Simulation summary

When Zn2Co2Mo (Cmmm, #65) is calculated with DFT-r2SCAN, the volume scaling exponent of the magnetic moment is 1.73 and the hydrostatic bulk modulus is 127 GPa.

We ran DFT-r2SCAN on Ba2NiZn3Ge4 (P-4m2) and found that its perceptual lightness L* is 77, its color coordinate a* is -5, its CIELAB b* is 5 and its CIELAB chroma is 7.

We ran DFT-r2SCAN on CoCuFrS2 (I-4m2, #119) and found that its EFG tensor eigenvalue Vzz for Co is 2.97 ×10²¹ V/m², its EFG asymmetry parameter η at the Co site is 0.01, its unsigned quadrupole coupling constant (QCC) of Co is 30.1 MHz, its highest nuclear quadrupole resonance frequency of cobalt is 6.46 MHz, its EFG tensor eigenvalue Vzz for S is -2.21 ×10²¹ V/m² and its EFG asymmetry parameter η at the S site is 0.91.

When NaAg2AsCl6 (R3) is calculated with r²SCAN+rVV10 shifted to the HSE06 gap, the n∞ is 2.04, the ε∞ is 4.14, the index of refraction at 589 nm is 2.11, the zero-frequency electronic birefringence Δn(0) is 0.050, the birefringence at 589 nm is 0.059 and the Abbe coefficient is 19.